Simulation summary

Formula & Space group & Case & Functional & Calculated Eg [eV] \\
\hline
NaLaTi2O6 & I-42m & -2.25% uniaxial strain along [001] & PBE & 1.9 \\